Simulation summary

formula & symmetry & theory & remark & result \\
\hline
Ba5Sr2O5(O2)2 & P-1 & r2SCAN meta-GGA & without LO-TO splitting & ω_max(Γ) 946 cm-1 \\
YZrSiAsS2 & P4/nmm, No. 129 & r2SCAN meta-GGA & - & atomic volume 18.8 Å³ per atom \\
Ti2TaAu2B4 & P21/m & r2SCAN meta-GGA & - & ρ_calc 11.26 g/cm^3; energy relative to competing phases 84 meV atom⁻¹; cohesive energy per atom 6.19 eV/atom; D(EF) 0.42 per eV per atom \\
Ca5In2Sb6 & Pbam, No. 55 & the study of doping limits (r2SCAN+rVV10, against HSE06's band edges) & - & p-type doping limit above the VBM -0.57 eV; n-type dopability limit below the conduction-band minimum (CBM) -0.32 eV \\
RbLa3Hf4Ta2Te2O24 & P-3, No. 147 & r2SCAN meta-GGA & - & ρ_calc 6.77 g/cm^3; energy relative to competing phases 60 meV atom⁻¹; cohesive energy per atom 6.53 eV/atom \\
ScTi8N11 & C2/m, No. 12 & r2SCAN meta-GGA & - & atomic volume 10.7 Å³ per atom \\
LaBiSb & Cmcm, No. 63 & r2SCAN+D4 & - & magnetic moment per atom 0.00 μ_B/atom \\
HfMn & Pm-3m, No. 221 & r2SCAN meta-GGA & - & shear modulus G 18 GPa; Young's modulus E 50 GPa \\